{"compound": "Cd6S5Se", "space_group": "R3", "method": "HSE06", "a-axis lattice constant [Å]": 7.273, "unit-cell parameter c [Å]": 20.48}
{"compound": "Mo2SiGe3", "space_group": "Cm", "method": "r²SCAN+SOC", "density of states within about 0.4 eV of the Fermi energy [states/eV per atom]": 0.164}
{"compound": "Heusler InCu2Y", "space_group": "Fm-3m", "method": "r²SCAN-L", "density of states within about 0.2 eV of the Fermi energy [states/eV per atom]": 0.354, "⟨v_F⟩ [10⁵ m/s]": 6.834}
{"compound": "TaNb2C2", "space_group": "R-3m", "system": "(11-20) surface, 6.3 Å film", "method": "HSEsol+SOC", "calculated energy band gap [eV]": 0.00}